First-principles data

compound	space group	functional	result
monoclinic La3CoAl	C2/m	r²SCAN	n(La 5d) per atom summed over filled states 2.3; mean energy of the filled lanthanum 5d states measured from the Fermi level -1.53 eV; n(La 4f) per atom summed over filled states 0.2; mean energy of the filled lanthanum 4f states measured from the Fermi level -1.23 eV; n(Co 3d) per atom summed over filled states 7.9; mean energy of the filled cobalt 3d states measured from the Fermi level -1.73 eV
rhombohedral BaMn(SeO4)2	R-3	r²SCAN+U	n(Ba 5p) per atom summed over filled states 6.0; mean energy of the filled barium 5p states measured from the valence band edge -11.56 eV; n(Mn 3d) per atom summed over filled states 5.1; mean energy of the filled manganese 3d states measured from the valence band edge -1.90 eV; n(Se 4p) per atom summed over filled states 1.4; mean energy of the filled selenium 4p states measured from the valence band edge -6.57 eV
tetragonal Sr2Cu4GaSi3	P-4m2	r²SCAN	n(Cu 3d) per atom summed over filled states 9.7; mean energy of the filled copper 3d states measured from the Fermi level -3.48 eV; n(Ga 4s) per atom summed over filled states 1.4; mean energy of the filled gallium 4s states measured from the Fermi level -6.27 eV; n(Ga 4p) per atom summed over filled states 2.5; mean energy of the filled gallium 4p states measured from the Fermi level -3.00 eV
Y4PS3	I4/mmm	r²SCAN	n(Y 4d) per atom summed over filled states 2.1; n(P 3p) per atom summed over filled states 3.9; mean energy of the filled phosphorus 3p states measured from the Fermi level -3.62 eV; n(S 3p) per atom summed over filled states 4.7; mean energy of the filled sulfur 3p states measured from the Fermi level -5.46 eV